DFT results

When the $\mathrm{Sn_{In}}^{0}$ defect in InNi$_3$S$_2$Sn (space group R$\bar{3}$m) (pure-element reservoirs, 28-atom supercell) is calculated with r²SCAN, the E$_f$ is 0.49 eV.

When the $\mathrm{Mo_{Cr}}^{0}$ defect in CrMo$_7$ (space group R$\bar{3}$m) (Cr-rich case, periodic cell with 32 atoms) is calculated with GGA-PBEsol, the E$_f$ is -0.32 eV.

When the $\mathrm{V_{Sb}}^{0}$ defect in CoNi$_2$Sb (space group P4/mmm) (pure-element reservoirs, 32-atom supercell) is calculated with PET-OMat-S (machine-learned potential), the E$_f$ is 2.75 eV.

We ran r2SCAN+rVV10 on the $\mathrm{Ta_{Mn}}^{0}$ defect (6-fold site) in InMn$_2$O$_6$Ta (space group R3) (pure-element reservoirs, 40-atom supercell) and found that its E$_f$ is 1.93 eV.